Simulation summary

At the r2SCAN+rVV10 level, wurtzite Al0.75Sc0.25N with Y on 12.5% of the cation sites (stress-free, one quasi-random Al30Sc12Y6N48 cell, single domain) (remark: not checked against measurements) shows a C11 of 276 GPa, a C12 of 148 GPa, a C13 of 128 GPa, a C33 of 205 GPa and a C44 of 95 GPa. At the r2SCAN on HSE06 geometries level, the vacancy–H complex (V_O–Hᵢ) in sinoite (disilicon dinitride oxide) (-2 charge state, S = 1/2, symmetry close to C1) shows a combined contribution of all hydrogen atoms to the net spin magnetisation of 0.04 electrons, a combined contribution of all nitrogen atoms to the net spin magnetisation of 0.25 electrons, a combined contribution of all oxygen atoms to the net spin magnetisation of 0.07 electrons and a combined contribution of all silicon atoms to the net spin magnetisation of 0.63 electrons. At the r2SCAN level, vacancy-mediated In diffusion on the Zn sublattice in B4 zinc monoxide (path: the lowest for long-range travel within one plane, charge -1) (remark: a rival form or path lies close; not checked against measurements) shows a diffusion barrier at -1.5% volume change under isotropic (hydrostatic) strain of 1.223 eV, a diffusion barrier at +1.5% volume change under isotropic (hydrostatic) strain of 1.163 eV, a migration energy at -2% biaxial strain in the (001) plane of 1.105 eV, a migration energy at +2% biaxial strain in the (001) plane of 1.256 eV, a migration energy at -1% strain under uniaxial stress along [100], most favorable orientation of 1.177 eV and a migration energy at +1% strain under uniaxial stress along [100], most favorable orientation of 1.199 eV. According to r2SCAN+rVV10, a free-standing (100) film of 6 cation layers cut from polar orthorhombic (Pca21) HfO2 (polar axis c, with 1 HCl taken up on each face per 25 Å² cell) (remark: not checked against measurements) has an avg. cation Bader charge, cation layer no. 1 from surface, avg. of both faces of 2.60 e, an avg. cation Bader charge, cation layer no. 2 from surface, avg. of both faces of 2.66 e and an avg. cation Bader charge, cation layer no. 3 from surface, avg. of both faces of 2.66 e. At the LAK on r2SCAN geometries level, a Zn atom (bonded to 4 O; 3.75 Å from the defect) at an O vacancy (charge 0; the missing O was bonded to 4 Zn; nearest metals Zn at 1.7 Å, Zn at 1.9 Å, Zn at 1.9 Å, Zn at 3.0 Å and In at 3.4 Å) in amorphous In-Ga-Zn oxide (In:Ga:Zn = 1:1:4) (remark: such values missed their lab check; a learned potential made the glass) shows a ⁶⁷Zn NMR quadrupolar coupling parameter C_Q of 18.9 MHz. According to ωB97M-V//ωB97X-D3(BJ), the gas-phase dissociation Mg(OH)(OtBu)⁻ → Mg(OH)⁻ + OtBu (remark: not checked against measurements) has a dissociation energy D_0 of 3.27 eV. At the B2GP-PLYP-D3(BJ)//ωB97X-D3(BJ) level, Cl⁻ formation from gaseous HfCl₃(NSi₂H₆) by electron-induced ion-pair dissociation, leaving a rearranged HfCl₂(NSi₂H₆)⁺ fragment (remark: not checked against measurements) shows a thermochemical threshold E_th(0 K) of 8.03 eV. At the HSE06 on r2SCAN geometries level, As on C's site at the Lomer edge dislocation in C (Fd-3m) (Burgers vector 1/2⟨110⟩, line along ⟨110⟩, glide plane (001), core structure: 5/7 ring, one defect per 10.1 Å of line) (remark: the same calculation in r2SCAN missed its lab check in Si; the crystal between the cell's cores is strongly sheared) shows an E_b to the dislocation (E_b > 0 attractive), E_F − E_VBM = 0.03 eV of 4.99 eV and an E_b to the dislocation (E_b > 0 attractive), E_F − E_VBM = 4.49 eV of 7.36 eV. According to harmonic transition-state theory on r2SCAN+rVV10//rev-vdW-DF2, the reaction Ir(MeCp)(chd)* + O* → Ir(cyclo[C(CH2)CHCHCHCH])(chd)* + OH* on Ir(211) (chd: 1,3-cyclohexadiene) (remark: the same calculation in rev-vdW-DF2 missed its lab check on barriers) has a common logarithm of the rate constant of the forward reaction in s⁻¹ per site, at 200 °C and unit coverages of -11.0, a common logarithm of the rate constant of the forward reaction in s⁻¹ per site, at 300 °C and unit coverages of -6.9 and a common logarithm of the rate constant of the forward reaction in s⁻¹ per site, at 400 °C and unit coverages of -4.0. According to optB88-vdW//rev-vdW-DF2, CH3NH2 adsorbed on Si-terminated HfSi(210) (axes b < c < a) (remark: the same calculation in rev-vdW-DF2 missed its lab check on binding energies) has a Gibbs adsorption energy within the harmonic approximation at 200 °C and 10 Pa of -0.28 eV, a Gibbs adsorption energy within the harmonic approximation at 300 °C and 10 Pa of -0.04 eV and a Gibbs adsorption energy within the harmonic approximation at 400 °C and 10 Pa of 0.19 eV. According to rev-vdW-DF2, Al(CH₂CHCH₂)(C₂H₅)₂ adsorbed on IrAl(110) exposing both Al and Ir atoms has a change in zero-point energy upon adsorption of 0.04 eV, a net Bader charge of the adsorbate of 0.21 e, a ΔΦ upon adsorption (1 adsorbate per 1.02 nm²) of -0.80 eV and a highest-frequency harmonic mode of the adsorbate of 3062 1/cm. At the HSE06 on r2SCAN+rVV10 geometries level, baddeleyite-type TiO2 with 3 Zr for Ti in 8 formula units (one quasirandom arrangement, vanishing stress tensor, sp. gr. P1) (remark: not checked against measurements; the baddeleyite-type cell's phonons weren't tested) shows a calculated band gap E_g of 4.27 eV.